Within DFT-HSE06, a pair made of Ba on the Hf site and Cu in an interstitial position in baddeleyite-type HfO$_2$ (charge 0, spin 1/2, about C1 symmetry, nucleus: O with 1 Cu at 1.90 Å, 2 Hf at 2.02 to 2.13 Å and 1 Ba at 2.46 Å, 1.9 Å from the atom with the most spin) is found to have a ¹⁷O principal hyperfine coupling constant (smallest in magnitude) of -25.0 MHz, an intermediate-magnitude principal value of the ¹⁷O hyperfine tensor of -25.1 MHz, a ¹⁷O A-tensor eigenvalue of largest magnitude of -71.1 MHz and a core-polarization contribution to the ¹⁷O isotropic hyperfine coupling constant of 12.1 MHz.

Within DFT-HSE06, Ir on the Ga site in CuAu-I ordered In$_{0.5}$Ga$_{0.5}$As (ordered alloy, lowest-energy configuration for each charge state) (remark: the spin is unsure; not checked against measurements) is found to have a hydrostatic strain-induced shift in formation energy for charge state q = 0 at ΔV/V = -1.5% of -22 meV, a hydrostatic strain-induced shift in formation energy for charge state q = 0 at ΔV/V = +1.5% of 22 meV, an E$_{form}$(ε$_{biax}$ = -2%) − E$_{form}$(ε$_{biax}$ = 0), (001) plane, q = 0 of 99 meV, an E$_{form}$(ε$_{biax}$ = +2%) − E$_{form}$(ε$_{biax}$ = 0), (001) plane, q = 0 of -87 meV, a strain-induced shift in formation energy for the lowest-energy defect orientation, uniaxial stress along tetragonal [100], -1% strain, q = 0 of 24 meV and a strain-induced shift in formation energy for the lowest-energy defect orientation, uniaxial stress along tetragonal [100], +1% strain, q = 0 of -22 meV.

Within DFT-r2SCAN, Sc at the Σ3(111)[1$\bar{1}$0] symmetric tilt CTB of fcc Cu (on Cu sites, solute coverage 6.02 atoms/nm²) (remark: the solute's site lies off the boundary plane) is found to have a d$_{min}$(Sc-Cu) of 2.53 Å, a QTAIM (Bader) atomic charge of the Sc solute of 1.46 e and a GB expansion along the plane normal, referenced to the clean GB of 0.26 Å.

substitutional Zr at the Co site 0.1 Å below the Co/Si-terminated CoSi(100) surface was studied in BEEF-vdW on rescaled rev-vdW-DF2 geometries (remark: the same calculation in rev-vdW-DF2 missed its lab check on pure metals; the clean slab may be magnetic), where its energy to replace one cobalt atom with zirconium, using solid zirconium and ferromagnetic solid cobalt as reservoirs equals 0.24 eV.

Within binary-encounter-Bethe (BEB) theory on G0W0 levels//ωB97X-D3(BJ), gaseous SiMe2(NHMe) (name: dimethyl(methylamido)silicon) (remark: not checked against measurements) is found to have a total EI cross section (8 eV) of 0.207 Å², a total EI cross section (10 eV) of 0.620 Å², a total EI cross section (12 eV) of 1.29 Å², a total EI cross section (15 eV) of 2.87 Å², a total EI cross section (20 eV) of 6.59 Å² and a total EI cross section (30 eV) of 11.7 Å².

gaseous GaC6H16NO in the saturated vapor over solid Ga2(C2H6NO)2(Et)4 (C2H6NO has SMILES NCC[O-]) (molecular solid in P21/c, primitive cell of 2 formula units, assumed to pack like the corresponding aluminum compound) was studied in r2SCAN+rVV10//rev-vdW-DF2 (remark: the same calculation in rev-vdW-DF2 missed its lab check on differences between like compounds; melting and decomposition are ignored; the molecule's bonding changes as it leaves the crystal), where its vapor mole fraction y$_i$ at P$_{sat}$ = 1 Torr equals 0.25.

Within HSE06-D3(BJ)//r2SCAN+rVV10, the reaction Cd* + 2 F* + 2 H(Me2amd)(g) → Cd vacancy + Cd(Me2amd)2(g) + 2 HF(g) (Me2amd = N,N'-dimethylacetamidinate) at a top Cd atom (originally bonded to 7 F) on CdF$_2$ (111) (1.50 nm² surface cell) (remark: r2SCAN+rVV10 missed its lab check on which materials etch) is found to have an overall reaction energy, normalised to the number of atoms removed of 4.00 eV.

A Ga atom (bonded to 4 O; 3.55 Å from the defect) at an O vacancy holding two H (charge +2; as one H on metal and a hydroxyl; the missing O was bonded to 1 In and 2 Ga; nearest metals Ga at 1.8 Å, Ga at 1.9 Å, In at 2.3 Å, Ga at 3.1 Å and Ga at 3.3 Å) in In-Ga-O in the amorphous phase (In:Ga at. ratio 1:5) was studied in HSE06 on r2SCAN geometries (remark: such values missed their lab check; a learned potential made the glass), where its C_Q(⁷¹Ga) equals -26.9 MHz.

Within r2SCAN-D4//ωB97X-D3(BJ), the gas-phase reaction Mo(N(CH3)2)4 + Si(NH2)4 → Mo(N(CH3)2)3(NH2) + Si(NH2)3(N(CH3)2) (second reactant: a molecular model of an amino group; surface modeled: silicon nitride) (remark: not checked against measurements; DFT didn't confirm the whole path) is found to have a H(TS) − ΣH(isolated starting reactants) at 298 K for step 1 of 2 on the singlet path of 31.0 kJ/mol.

The F-N pair (F off-centre on a vacant Ru site and interstitial N) in Ru (ruthenium) in P6₃/mmc (96-site supercell, F–N distance 2.47 Å, no shared host neighbors, F coordinated by 3 Ru and N by 5 Ru) was studied in DFT-r2SCAN, where its shortest N-Ru interatomic distance equals 1.98 Å.

The reaction O-V(NEtMe)3* → O-V(NEtMe)(NMeCHMe)* + HNEtMe (hydrogen transfer between ligands; following O-H* + V(NEtMe)4 → O-V(NEtMe)3* + HNEtMe; the grafted V is bonded to one O of the surface) on α-cristobalite SiO$_2$(101) with 4.9 Q3 silanols (single Si-OH) per nm² (1.63 nm² surface cell) was studied in transition-state theory on r2SCAN+rVV10 (remark: not checked against measurements), where its log10 of the rate constant in s⁻¹ at 100 °C equals -8.6, its log10 of the rate constant in s⁻¹ at 200 °C equals -4.1, its log10 of the rate constant in s⁻¹ at 300 °C equals -1.2 and its log10 of the rate constant in s⁻¹ at 400 °C equals 0.9.

Tc on Ti's site in tetragonal SrTiO3 in I4/mcm (charge +2, spin 1/2, about C1 symmetry, nucleus: O with 1 Tc at 1.82 Å, 1 Ti at 2.21 Å and 2 Sr at 2.73 Å, 1.82 Å from the atom with the most spin) was studied in DFT-HSE06 (remark: some of the distortion may be the host's own), where its ¹⁷O isotropic hyperfine coupling constant equals 2.84 MHz, its ¹⁷O anisotropic hfi parameter (A∥ − a)/2 equals -2.35 MHz, its ¹⁷O nuclear quadrupole coupling e²Qq/h equals -0.96 MHz, its asymmetry parameter η equals 0.67, its Voronoi spin population of the atom equals -0.030 electrons and its site-projected net spin of s character (PAW sphere) equals -0.001 electrons.

Within DFT-HSE06, W on the Ti site in rutile TiO$_2$ in P4$_2$/mnm (charge 0, spin 1, about Cs symmetry, nucleus: O with 2 Ti at 1.96 to 2.02 Å and 1 W at 1.98 Å, 3.47 Å from the atom with the most spin, mean of 2 alike) is found to have a ¹⁷O isotropic hyperfine coupling constant of 0.93 MHz, a ¹⁷O anisotropic hfi parameter (A∥ − a)/2 of -3.31 MHz, a ¹⁷O nuclear quadrupole coupling e²Qq/h of -1.73 MHz, an asymmetry parameter η of 0.89, a Voronoi spin population of the atom of 0.047 electrons and a l = 1 component of the spin population in the atom's PAW sphere of 0.013 electrons.

A Ga atom (bonded to 4 O at 1.80 to 1.86 Å) in In-Ga-Zn oxide (amorphous, 1:2:1 metal atomic ratio) (defect-free, melt-quenched sample 8) was studied in r2SCAN with semicore states (remark: such values missed their lab check; a learned potential made the glass), where its C_Q(⁷¹Ga) equals -15.5 MHz.

interstitial O near the Al$_2$O$_3$/Ga-terminated GaAs(001) interface (0.5 Å into the GaAs from interface 2, the lower cation-terminated (001) face of GaAs against Al2O3, bonded to 1 As + 1 Ga at charge 0, bonded to 1 Al + 2 Ga at charge -2) was studied in TASK (remark: one site in one model; a metastable level in HSE06; its depth differs with its charge; the same calculation in HSE06 missed its lab check), where its E$_t$ − E$_v$ (-1/-2), GaAs equals 0.17 eV.

Within r2SCAN+rVV10, the reaction 1/2 F2(g) → F(surface) on F-covered W(100) at a coverage of 10.0 F atoms/nm², starting from the clean surface (0.80 nm² surface cell) (remark: this method missed its lab check; r2SCAN+rVV10's magnetism here may be an artefact) is found to have an average ΔE of reaction over the coverage range from zero to the present coverage of -4.76 eV and an incremental reaction energy, averaged from 7.5 per nm² up to this coverage of -4.66 eV.